First-principles data

At the ωB97M-V/SMD//B3LYP-D4 level, the first intermediate in the aqueous cleavage of the Zr-O bond of Zr(OH)3-OZr(OH)3 (a cluster model of ZrO2) by HF (6 further explicit waters, etchant at 1 mol/L, a path on which the metal first binds the new group; at this point: with the bond whole and a new group other than water on the metal) shows a Zr(central)–O(leaving) Wiberg index of 0.90, an IAO partial charge of the central Zr of 1.74 e, an IAO atomic charge on the departing O atom of -0.85 e and a Wiberg bond index (WBI) for the new Zr-F bond of 0.58.